Relaxed structures from a DFT study of an ordered monolayer of the thiol C8H18S (R-SH → RS* + ½ H2, R = octyl) on bare θ-TaN(0001), ending in Ta

They can include metastable forms, forms that only their symmetry keeps from distorting, and reference structures, such as a clean host or a free molecule. Many lattices were held, and may come from another functional. Learned potentials proposed many of the starting structures, and made any amorphous part.

A slab (16 C, 34 H, 15 N, 2 S and 20 Ta atoms), relaxed in rev-vdW-DF2 with the first 15 atoms held:
87
Lattice="-7.6124 1.465 0 -2.5375 -4.395 0 0 0 42" pbc="T T F"
Ta -5.075 -2.93 1
Ta -7.612 -1.465 1
Ta -2.538 -1.465 1
Ta -5.075 0 1
Ta 0 0 1
N -6.767 -2.93 2.44
N -1.692 -2.93 2.44
N -4.229 -1.465 2.44
N -6.767 0 2.44
N -1.692 0 2.44
Ta -5.075 -2.93 3.88
Ta -7.612 -1.465 3.88
Ta -2.538 -1.465 3.88
Ta -5.075 0 3.88
Ta 0 0 3.88
N -6.766 -2.93 5.329
N -1.691 -2.93 5.331
N -4.228 -1.465 5.333
N -6.766 0 5.331
N -1.694 -0.001 5.331
Ta -2.537 -4.392 6.781
Ta -5.075 -2.933 6.784
Ta -7.61 -1.463 6.781
Ta -2.54 -1.465 6.789
Ta -5.076 0 6.781
N -6.769 -2.924 8.208
N -9.285 -1.472 8.215
N -4.232 -1.47 8.216
N -6.773 0 8.207
N -1.687 -0.004 8.214
Ta -5.08 -2.934 9.673
Ta -7.628 -1.47 9.695
Ta -2.519 -1.493 9.693
Ta -5.069 0.039 9.676
Ta -7.605 1.427 9.672
S -4.324 -1.456 11.461
H -7.026 -1.972 11.599
S -0.893 -1.236 11.612
C -7.573 -1.264 12.324
H -9.48 -2.128 12.848
H -6.737 -0.783 12.859
H -8.113 -3.201 13.033
C -8.434 -2.153 13.207
C -3.97 -1.502 13.298
H -2.873 -1.475 13.396
H -4.094 -3.634 13.632
H -5.655 -2.81 13.642
H -4.385 -0.554 13.679
C -4.604 -2.712 13.969
C -8.37 -1.856 14.705
H -8.852 -0.883 14.928
H -7.315 -1.75 15.025
H -6.007 0.461 15.241
H -7.548 1.31 15.19
C -9.031 -2.974 15.51
C -4.55 -2.586 15.496
H -3.499 -2.475 15.824
H -5.056 -1.648 15.799
H -2.151 -0.306 15.948
H -3.708 0.526 15.906
C -5.194 -3.758 16.236
C -8.967 -2.799 17.024
H -7.913 -2.67 17.337
H -9.481 -1.862 17.315
H -6.523 -0.514 17.479
H -8.095 0.283 17.454
C -5.151 -3.597 17.756
C -7.045 0.418 17.777
H -5.665 -2.657 18.036
H -4.102 -3.469 18.082
H -2.732 -1.309 18.238
H -4.295 -0.493 18.199
C -3.244 -0.367 18.519
C -6.995 0.558 19.298
H -10.053 -2.907 19.595
H -5.947 0.686 19.621
H -8.673 -0.765 19.731
H -7.095 -1.569 19.759
C -7.619 -0.635 20.019
C -3.19 -0.199 20.039
H -6.244 -3.658 20.321
H -2.141 -0.067 20.356
H -4.871 -1.504 20.52
H -3.293 -2.316 20.558
C -3.812 -1.373 20.794
H -7.58 -0.522 21.115
H -3.762 -1.229 21.884

A slab (16 C, 34 H, 15 N, 2 S and 20 Ta atoms), relaxed in rev-vdW-DF2 with the first 15 atoms held:
87
Lattice="-7.6124 1.465 0 -2.5375 -4.395 0 0 0 42" pbc="T T F"
Ta -5.075 -2.93 1
Ta -7.612 -1.465 1
Ta -2.538 -1.465 1
Ta -5.075 0 1
Ta 0 0 1
N -6.767 -2.93 2.44
N -1.692 -2.93 2.44
N -4.229 -1.465 2.44
N -6.767 0 2.44
N -1.692 0 2.44
Ta -5.075 -2.93 3.88
Ta -7.612 -1.465 3.88
Ta -2.538 -1.465 3.88
Ta -5.075 0 3.88
Ta 0 0 3.88
N -6.766 -2.93 5.33
N -1.691 -2.929 5.331
N -4.228 -1.465 5.333
N -6.766 0 5.331
N -1.695 0 5.332
Ta -2.538 -4.391 6.78
Ta -5.074 -2.932 6.786
Ta -7.609 -1.464 6.779
Ta -2.541 -1.463 6.79
Ta -5.076 0.001 6.781
N -6.76 -2.928 8.209
N -9.285 -1.47 8.213
N -4.233 -1.468 8.221
N -6.777 -0.002 8.203
N -1.69 0 8.218
Ta -5.077 -2.933 9.691
Ta -7.631 -1.47 9.694
Ta -2.528 -1.489 9.688
Ta -5.065 0.037 9.672
Ta -7.605 1.431 9.663
S -4.359 -1.372 11.517
H -7.178 -2.148 11.561
S -0.886 -1.282 11.569
C -7.657 -1.367 12.277
H -9.631 -2.049 12.843
H -6.776 -0.95 12.785
H -8.357 -3.227 13.093
C -8.587 -2.148 13.199
C -3.663 -0.954 13.223
H -3.561 0.145 13.177
H -2.661 -1.399 13.269
H -5.575 -1.056 14.233
H -4.601 -2.53 14.35
C -4.544 -1.423 14.362
C -8.474 -1.747 14.671
H -8.684 -0.666 14.788
H -7.429 -1.889 15.004
H -2.836 -3.849 15.319
H -6.669 0.758 15.426
C -9.388 -2.557 15.593
C -4.033 -0.942 15.727
H -2.963 -1.197 15.843
H -4.094 0.164 15.769
H -5.912 -1.337 16.722
H -4.741 -2.655 16.833
C -4.837 -1.552 16.876
C -9.169 -2.229 17.07
H -1.742 -2.616 17.239
H -8.1 -2.39 17.316
H -0.949 0.031 17.801
H -7.29 0.269 17.886
C -7.488 1.348 18.037
C -4.428 -1.066 18.266
H -4.583 0.028 18.337
H -3.342 -1.231 18.412
H -6.29 -1.615 19.22
H -5.044 -2.863 19.298
C -5.204 -1.77 19.38
C -9.773 -2.683 19.502
H -2.363 -3.071 19.646
H -8.697 -2.82 19.725
H -1.537 -0.426 20.301
H -7.862 -0.182 20.386
C -0.459 -0.569 20.484
C -4.834 -1.309 20.789
H -3.748 -1.454 20.947
H -5.01 -0.221 20.876
H -0.257 -0.281 21.528
H -5.418 -3.133 21.833
H -6.699 -1.901 21.756
C -5.612 -2.049 21.877
H -5.339 -1.698 22.883

A slab (16 C, 34 H, 15 N, 2 S and 20 Ta atoms), relaxed in rev-vdW-DF2 with the first 15 atoms held:
87
Lattice="-7.6124 1.465 0 -2.5375 -4.395 0 0 0 42" pbc="T T F"
Ta -5.075 -2.93 1
Ta -7.612 -1.465 1
Ta -2.538 -1.465 1
Ta -5.075 0 1
Ta 0 0 1
N -6.767 -2.93 2.44
N -1.692 -2.93 2.44
N -4.229 -1.465 2.44
N -6.767 0 2.44
N -1.692 0 2.44
Ta -5.075 -2.93 3.88
Ta -7.612 -1.465 3.88
Ta -2.538 -1.465 3.88
Ta -5.075 0 3.88
Ta 0 0 3.88
N -6.767 -2.929 5.332
N -1.694 -2.932 5.333
N -4.228 -1.464 5.326
N -6.769 0.001 5.333
N -1.687 -0.001 5.332
Ta -5.074 -2.928 6.775
Ta -7.614 -1.464 6.785
Ta -2.534 -1.468 6.78
Ta -5.075 0.002 6.78
Ta -0.002 -0.001 6.797
N -6.778 -2.924 8.207
N -9.304 -1.47 8.216
N -4.218 -1.457 8.181
N -6.77 -0.009 8.228
N -1.695 0.004 8.218
Ta -10.103 -2.926 9.739
Ta -5.089 -2.873 9.653
Ta -7.638 -1.494 9.693
Ta -2.54 -1.426 9.652
Ta -5.095 -0.059 9.671
S -1.822 0.119 11.479
S -8.151 -3.072 11.585
H -3.519 -0.536 13.019
H -7.408 0.413 12.965
C -2.551 -0.044 13.208
C -6.472 0.935 13.207
H -5.926 -2.454 13.3
H -2.29 -2.998 13.499
H -5.786 0.223 13.696
H -1.891 -0.729 13.764
C -5.252 -3.093 13.902
H -4.282 -2.568 13.944
C -9.192 -2.198 14.022
H -8.23 -1.651 14.057
C -5.796 -3.277 15.326
H -4.235 0.598 15.281
C -9.661 -2.484 15.448
H -0.477 -0.093 15.425
H -6.683 -1.315 15.61
H -2.928 -2.006 15.815
H -2.586 0.442 15.887
H -6.408 1.224 15.938
C -5.958 -1.978 16.119
H -4.998 -1.427 16.128
C -2.195 -2.684 16.292
H -1.234 -2.136 16.295
H -7.358 -2.8 17.548
C -6.408 -2.231 17.56
H -3.568 -3.548 17.721
C -2.623 -2.969 17.729
H -7.344 -0.309 17.925
H -5.671 -2.89 18.057
H -3.565 -1.059 18.098
H -9.486 -2.162 18.209
C -6.593 -0.967 18.402
H -5.649 -0.389 18.413
C -2.81 -1.712 18.577
H -1.869 -1.129 18.584
H -7.951 -1.863 19.819
C -7.019 -1.269 19.84
H -4.169 -2.609 19.988
C -3.239 -2.012 20.014
H -7.981 0.651 20.237
H -6.261 -1.916 20.317
H -4.184 -0.08 20.368
H -2.48 -2.654 20.497
C -7.231 -0.017 20.689
H -6.296 0.558 20.791
C -3.46 -0.754 20.852
H -2.521 -0.192 20.982
H -7.576 -0.27 21.705
H -3.845 -0.997 21.855

A slab (8 C, 17 H, 9 N, 1 S and 12 Ta atoms), relaxed in rev-vdW-DF2 with the first 9 atoms held:
47
Lattice="2.5375 4.395 0 -5.0749 0 0 0 0 42" pbc="T T F"
Ta 0 0 1
Ta -2.538 1.465 1
Ta 0 2.93 1
N -1.692 0 2.44
N 0.846 1.465 2.44
N -1.692 2.93 2.44
Ta 0 0 3.88
Ta -2.538 1.465 3.88
Ta 0 2.93 3.88
N -1.692 0 5.334
N 0.846 1.465 5.331
N -1.691 2.93 5.332
Ta -2.539 1.463 6.782
Ta 0.001 2.932 6.783
Ta 2.536 4.394 6.783
N 0.837 1.475 8.205
N -1.68 2.926 8.203
N 0.843 4.391 8.237
Ta -2.572 1.5 9.668
Ta -0.011 2.914 9.688
Ta -2.49 4.381 9.669
S -1.533 0.267 11.531
H -0.508 2.626 11.812
C 0.125 3.279 12.479
H -3.143 2.157 12.631
H -0.622 3.828 13.078
C 1.096 2.451 13.293
H 0.588 1.506 13.57
H 2.157 4.064 14.285
H -1.627 1.925 14.578
C 1.647 3.118 14.552
H 0.82 3.396 15.234
C -2.451 2.187 15.271
H -2.968 1.231 15.49
H -1.34 3.695 16.359
H -0.085 1.523 16.569
C -1.871 2.745 16.568
C -0.918 1.769 17.256
H -2.695 3.007 17.259
H -1.448 0.812 17.435
H 0.185 3.235 18.4
H -3.639 1.032 18.594
C -0.351 2.283 18.579
C 0.587 1.282 19.251
H -1.185 2.53 19.262
H 0.06 0.341 19.48
H -4.079 1.674 20.196

A slab (8 C, 17 H, 9 N, 1 S and 12 Ta atoms), relaxed in rev-vdW-DF2 with the first 9 atoms held:
47
Lattice="2.5375 4.395 0 -5.0749 0 0 0 0 42" pbc="T T F"
Ta 0 0 1
Ta -2.538 1.465 1
Ta 0 2.93 1
N -1.692 0 2.44
N 0.846 1.465 2.44
N -1.692 2.93 2.44
Ta 0 0 3.88
Ta -2.538 1.465 3.88
Ta 0 2.93 3.88
N -1.692 0 5.332
N 0.846 1.465 5.332
N -1.691 2.93 5.334
Ta -5.074 0 6.783
Ta -2.536 1.465 6.783
Ta -0.003 2.93 6.782
N 0.843 1.478 8.203
N -1.687 2.93 8.237
N 0.841 4.383 8.205
Ta -0.014 0.052 9.667
Ta -2.551 1.417 9.671
Ta 0.017 2.932 9.688
S -2.006 2.942 11.528
H 0.506 2.621 11.818
C -0.379 2.882 12.469
H -0.226 3.891 12.879
H -0.741 0.838 13.017
C -0.484 1.79 13.522
H -3.453 1.348 13.609
H -1.316 2.031 14.209
C 0.812 1.617 14.312
H 1.108 2.585 14.761
H -2.153 3.995 14.966
C -4.375 0.564 15.413
H -2.277 0.065 15.48
H -0.103 0.852 16.116
C -3.073 0.369 16.185
H -2.751 1.344 16.602
H -0.927 2.76 16.907
C -0.627 3.744 17.319
H 1.482 3.298 17.38
H -1.428 4.038 18.021
C 0.685 3.594 18.086
H -1.556 0.188 18.483
H 0.331 1.585 18.857
C 0.612 2.584 19.23
H -3.496 2.487 19.749
H -0.142 2.883 19.977

A slab (8 C, 17 H, 9 N, 1 S and 12 Ta atoms), relaxed in rev-vdW-DF2 with the first 9 atoms held:
47
Lattice="2.5375 4.395 0 -5.0749 0 0 0 0 42" pbc="T T F"
Ta 0 0 1
Ta -2.538 1.465 1
Ta 0 2.93 1
N -1.692 0 2.44
N 0.846 1.465 2.44
N -1.692 2.93 2.44
Ta 0 0 3.88
Ta -2.538 1.465 3.88
Ta 0 2.93 3.88
N -1.691 0 5.328
N 0.846 1.465 5.327
N -1.692 2.929 5.329
Ta -2.536 1.467 6.784
Ta 0.001 2.925 6.783
Ta 2.533 4.393 6.783
N -1.695 0.01 8.205
N -4.22 1.463 8.204
N -1.692 2.928 8.214
Ta -5.058 0.015 9.673
Ta -2.553 1.443 9.696
Ta 0.009 2.949 9.669
S -0.98 4.139 11.593
H -2.573 2.115 11.762
C -2.752 1.225 12.447
H -1.779 0.899 12.842
H 0.383 1.936 13.039
C -3.725 1.696 13.521
H 2.004 3.749 13.586
H -3.907 0.859 14.22
C -3.226 2.915 14.294
H -2.231 2.699 14.73
H -0.106 3.545 14.967
C 0.891 3.34 15.405
H -1.032 1.013 15.471
H 0.747 2.498 16.108
C -1.162 0.17 16.175
H 2.382 4.357 16.587
H -3.088 0.839 16.906
C -2.086 0.601 17.313
H -1.402 2.644 17.381
H 0.304 4.152 18.012
C -1.549 1.805 18.084
H -0.545 1.557 18.478
H -3.453 2.53 18.859
C -2.454 2.25 19.231
H -2.038 3.122 19.761
H -2.589 1.442 19.969

A slab (16 C, 34 H, 21 N, 2 S and 28 Ta atoms), relaxed in rev-vdW-DF2 with the first 21 atoms held:
101
Lattice="-10.1499 2.93 0 -2.5375 -4.395 0 0 0 42" pbc="T T F"
Ta -5.075 -2.93 1
Ta -7.612 -1.465 1
Ta -2.538 -1.465 1
Ta -10.15 0 1
Ta -5.075 0 1
Ta 0 0 1
Ta -7.612 1.465 1
N -6.767 -2.93 2.44
N -1.692 -2.93 2.44
N -9.304 -1.465 2.44
N -4.229 -1.465 2.44
N -6.767 0 2.44
N -1.692 0 2.44
N -9.304 1.465 2.44
Ta -5.075 -2.93 3.88
Ta -7.612 -1.465 3.88
Ta -2.538 -1.465 3.88
Ta -10.15 0 3.88
Ta -5.075 0 3.88
Ta 0 0 3.88
Ta -7.612 1.465 3.88
N -6.767 -2.932 5.332
N -1.691 -2.929 5.329
N -9.304 -1.466 5.33
N -4.23 -1.466 5.332
N -6.767 -0.002 5.334
N -1.693 0 5.334
N -9.303 1.466 5.33
Ta -2.536 -4.392 6.782
Ta -5.075 -2.933 6.786
Ta -7.613 -1.465 6.783
Ta -2.539 -1.463 6.784
Ta -10.148 0.003 6.777
Ta -5.077 0 6.786
Ta -7.611 1.462 6.782
N -6.758 -2.933 8.207
N -9.323 -1.463 8.205
N -4.24 -1.474 8.209
N -11.825 0.009 8.193
N -6.768 -0.003 8.235
N -1.699 0.003 8.239
N -9.292 1.466 8.204
Ta -5.089 -2.918 9.686
Ta -7.647 -1.506 9.665
Ta -2.574 -1.496 9.68
Ta -12.619 -1.444 9.669
Ta -10.151 -0.005 9.653
Ta -5.043 0.006 9.681
Ta -7.626 1.497 9.7
S -6.68 -0.281 11.538
S -1.519 -0.26 11.499
H -7.745 2.047 11.794
H -9.457 -0.075 11.942
H -5.444 -2.576 11.987
C -7.706 1.081 12.401
C -4.88 -3.339 12.581
H -9.769 1.497 12.719
C -9.1 0.62 12.759
H -4.07 -0.164 12.892
H -4.042 -2.826 13.082
H -7.079 1.36 13.265
H -11.228 -0.911 13.483
C -3.288 0.319 13.511
H -2.737 -0.501 14.012
H -6.979 -2.333 14.081
H -8.767 -1.071 14.09
C -9.309 -0.107 14.085
C -10.805 -0.328 14.325
H -11.317 0.653 14.276
C -6.479 -3.19 14.571
H -5.791 0.099 14.757
H -8.883 0.493 14.913
H -0.381 -0.317 15.05
H -5.7 -2.759 15.229
C -4.949 0.413 15.406
H -10.655 -1.994 15.701
C -11.143 -1.001 15.651
H -4.475 -0.529 15.747
H -2.991 -3.108 15.786
C -2.496 -4.096 15.868
H -8.464 -2.269 16.309
H -10.714 -0.412 16.485
H -2.262 -1.107 16.631
C -5.49 1.16 16.624
H -7.365 0.084 16.707
C -0.31 -0.332 17.215
H -7.19 -2.979 17.301
H -9.965 1.612 17.29
C -1.814 -0.49 17.428
C -6.534 0.348 17.391
H -2.32 0.49 17.411
H -6.086 -0.618 17.698
H -2.418 -4.111 18.028
H -7.549 2.018 18.312
H -2.044 -0.971 18.393
C -7.1 1.056 18.621
H -8.977 -0.057 18.692
H -6.274 1.313 19.308
C -8.14 0.213 19.358
H -7.698 -0.728 19.723
H -8.559 0.746 20.225

A slab (16 C, 34 H, 21 N, 2 S and 28 Ta atoms), relaxed in rev-vdW-DF2 with the first 21 atoms held:
101
Lattice="-5.0749 5.86 0 -7.6124 -1.465 0 0 0 42" pbc="T T F"
Ta -5.075 0 1
Ta 0 0 1
Ta -7.612 1.465 1
Ta -2.538 1.465 1
Ta -10.15 2.93 1
Ta -5.075 2.93 1
Ta -7.612 4.395 1
N -6.767 0 2.44
N -1.692 0 2.44
N -9.304 1.465 2.44
N -4.229 1.465 2.44
N -6.767 2.93 2.44
N -9.304 4.395 2.44
N -4.229 4.395 2.44
Ta -5.075 0 3.88
Ta 0 0 3.88
Ta -7.612 1.465 3.88
Ta -2.538 1.465 3.88
Ta -10.15 2.93 3.88
Ta -5.075 2.93 3.88
Ta -7.612 4.395 3.88
N -6.768 -0.005 5.336
N -1.686 0.002 5.332
N -9.304 1.467 5.329
N -4.232 1.463 5.329
N -6.765 2.929 5.327
N -9.307 4.394 5.331
N -4.23 4.399 5.337
Ta -7.609 -1.465 6.804
Ta -5.08 -0.005 6.785
Ta -7.613 1.462 6.777
Ta -2.535 1.465 6.777
Ta -10.151 2.931 6.788
Ta -5.075 2.929 6.779
Ta -7.609 4.397 6.774
N -6.767 -0.002 8.239
N -1.697 0.008 8.215
N -4.228 1.442 8.2
N -9.305 1.459 8.199
N -6.773 2.94 8.186
N -9.296 4.407 8.212
N -4.232 4.39 8.229
Ta -2.545 1.445 9.64
Ta -5.087 2.895 9.641
Ta -7.63 4.396 9.639
Ta -5.039 0.007 9.702
Ta -7.621 1.526 9.671
Ta -10.09 2.903 9.688
Ta -5.105 5.849 9.77
S -4.152 4.19 11.471
S -7.135 0.173 11.642
H -4.694 -0.55 11.681
C -5.392 0.109 12.32
H -5.004 1.131 12.327
H -2.823 1.843 12.713
H -9.643 1.87 13.206
C -4.178 3.454 13.203
H -8.785 3.956 13.165
H -5.094 2.846 13.255
C -2.892 2.682 13.438
C -5.302 -0.548 13.695
H -3.144 -0.341 13.741
H -11.134 4.519 13.79
H -4.291 4.301 13.897
C -8.978 4.736 13.928
H -1.238 0.68 14.428
H -5.552 0.204 14.467
H -7.243 2.744 14.756
H -8.224 0.785 14.92
C -2.769 2.152 14.87
H -3.573 1.424 15.078
C -1.405 1.512 15.14
C -8.775 4.158 15.325
H -6.623 4.314 15.267
H -9.547 3.392 15.528
C -7.386 3.549 15.506
H -2.925 2.981 15.587
H -8.935 4.95 16.083
H -4.738 5.456 16.166
H -5.569 1.623 16.337
H -6.709 -0.27 16.649
C -1.251 1.01 16.577
H -2.023 0.247 16.788
H -4.985 3.22 16.794
C -7.478 -1.034 16.867
C -7.127 2.999 16.908
H -7.869 2.213 17.143
C -5.715 2.439 17.071
H -9.065 0.377 17.28
H -7.294 3.801 17.654
H -10.779 2.901 17.908
C -12.379 4.333 18.304
H -10.206 4.511 18.394
H -4.39 1.51 18.542
C -5.408 1.927 18.476
H -5.537 5.037 18.524
C -10.989 3.756 18.572
H -6.115 1.137 18.775
H -7.503 -0.692 19
H -5.486 2.737 19.22
H -10.888 3.405 19.61

A slab (16 C, 34 H, 21 N, 2 S and 28 Ta atoms), relaxed in rev-vdW-DF2 with the first 21 atoms held:
101
Lattice="-10.1499 2.93 0 -2.5375 -4.395 0 0 0 42" pbc="T T F"
Ta -5.075 -2.93 1
Ta -7.612 -1.465 1
Ta -2.538 -1.465 1
Ta -10.15 0 1
Ta -5.075 0 1
Ta 0 0 1
Ta -7.612 1.465 1
N -6.767 -2.93 2.44
N -1.692 -2.93 2.44
N -9.304 -1.465 2.44
N -4.229 -1.465 2.44
N -6.767 0 2.44
N -1.692 0 2.44
N -9.304 1.465 2.44
Ta -5.075 -2.93 3.88
Ta -7.612 -1.465 3.88
Ta -2.538 -1.465 3.88
Ta -10.15 0 3.88
Ta -5.075 0 3.88
Ta 0 0 3.88
Ta -7.612 1.465 3.88
N -6.768 -2.931 5.332
N -9.304 -1.466 5.333
N -4.232 -1.463 5.327
N -11.84 -0.001 5.329
N -6.767 0 5.33
N -1.69 0.001 5.327
N -9.303 1.462 5.333
Ta -5.078 -2.929 6.78
Ta -7.615 -1.468 6.786
Ta -2.538 -1.467 6.774
Ta -10.148 0.001 6.787
Ta -5.075 0.001 6.785
Ta 0 -0.002 6.782
Ta -7.613 1.461 6.789
N -6.768 -2.934 8.233
N -1.691 -2.923 8.203
N -9.318 -1.46 8.214
N -4.227 -1.455 8.199
N -6.76 -0.005 8.21
N -1.688 -0.003 8.184
N -9.307 1.458 8.226
Ta -2.526 -1.449 9.641
Ta -2.556 -4.386 9.682
Ta -4.989 -2.937 9.666
Ta -7.633 -1.413 9.674
Ta -10.181 -0.043 9.711
Ta -5.075 -0.002 9.69
Ta -7.621 1.46 9.681
S -6.586 -2.714 11.502
S -11.185 -1.727 11.608
H -9.571 0.257 11.743
H -5.351 -0.506 11.808
C -10.28 -0.31 12.435
H -3.14 -1.207 12.51
C -4.762 0.209 12.452
H -11.039 0.396 12.804
H -8.796 -1.712 13.069
H -5.519 0.675 13.103
C -3.691 -0.553 13.219
H -4.543 -3.606 13.261
H -7.782 0.508 13.416
C -9.399 -0.906 13.527
H -4.218 -1.236 13.914
C -2.698 0.323 13.987
C -8.453 0.094 14.19
H -10.051 -1.381 14.283
H -5.774 -3.239 14.483
H -1.476 -1.367 14.593
H -9.024 0.952 14.593
H -2.555 -3.795 14.817
H -7.099 -1.437 14.883
C -1.893 -0.443 15.038
H -5.926 0.775 15.163
C -7.628 -0.556 15.302
C -3.293 -3.997 15.62
H -2.569 -0.775 15.849
H -3.69 -3.007 15.92
C -6.604 0.379 15.943
H -8.303 -0.954 16.085
H -7.123 1.261 16.364
H -10.794 -0.826 16.475
H -5.291 -1.203 16.618
H -9.878 1.667 16.573
H -4.035 0.975 16.805
C -10.202 2.696 16.823
C -5.769 -0.293 17.034
C -11.533 -0.889 17.298
H -1.698 -2.778 17.495
C -4.688 0.614 17.622
H -0.775 -0.338 17.656
H -6.434 -0.646 17.846
H -7.698 -2.879 18.053
H -3.343 -0.978 18.271
H -8.01 1.887 18.388
C -10.869 -1.465 18.548
C -3.842 -0.085 18.687
H -9.98 -0.881 18.841
H -3.061 0.58 19.089
H -11.567 -1.463 19.402
H -4.466 -0.42 19.533
